DFT results

CaAg3Au (I4mm) | DFT-r2SCAN | position of the reflectivity dip: 700 nm | reflectance R(λ_dip): 66 %
Mg2Ba2GeSi (P-6m2, hexagonal) | DFT-r2SCAN | average Bader volume of Ba: 30.5 Å³ | average Bader volume of Mg: 10.5 Å³ | average Bader volume of Ge: 51.3 Å³ | average Bader volume of Si: 51.3 Å³